Computed values

Calculations on BaRh2(10-12) surface (space group P6/mmm, No. 191) with PBE yield a γ_surf of 0.89 J/m2.